DFT results

Crystal & System & Functional & Remark & Result \\
\hline
bilayer of HfSSe (S-Hf-Se from the bottom) in AbC AcB stacking & stacking listed bottom to top, anions in uppercase & optB86b-vdW & not checked against measurements & energy of the valence band top measured from the vacuum level above -5.816 eV; conduction band minimum relative to the top vacuum level -5.189 eV \\
monolayer CuInP$_2$Se$_6$ in the CuInP$_2$S$_6$ structure & biaxially strained by +1%, optimized starting from a polar structure, up-polarized & DFT-LDA & not checked against measurements & energy of the valence band top measured from the vacuum level above -5.612 eV; conduction band minimum relative to the top vacuum level -4.671 eV \\
a parallel bilayer of CdI2 in AbC BcA stacking & sites lettered from the bottom, anions in capitals & rev-vdW-DF2 with spin-orbit coupling & not checked against measurements & VBM at Γ relative to the vacuum level above -6.058 eV; proportion of the valence-band-edge state localised in layer 1 from the bottom 50 %; proportion of the valence-band-edge state localised in layer 2 from the bottom 50 %; conduction band edge at M with respect to the vacuum level above the slab -4.256 eV; layer-projected weight of the conduction band minimum (CBM) on layer 1 from the bottom 50 %; layer-projected weight of the conduction band minimum (CBM) on layer 2 from the bottom 50 % \\
AbA BcB-stacked Janus bilayer MoSSe (Se-Mo-S/S-Mo-Se) & out-of-plane pressure of 4 GPa, stacking labeled bottom to top, anions in uppercase & optB86b-vdW & not checked against measurements & energy of the valence band top measured from the vacuum level above -4.567 eV; conduction band minimum relative to the top vacuum level -3.954 eV \\